Computed values

At the PBEsol level, intermetallic TaNi5 in P-62m shows an E_f of -0.2 eV atom⁻¹.